Formula; Functional; Remark; Bond dissociation energy D_0 [eV]
reaction AlCl(AsH₃)(g) → AlCl(g) + AsH₃(g); ωB97M-V//ωB97X-D3(BJ); not checked against measurements; 0.07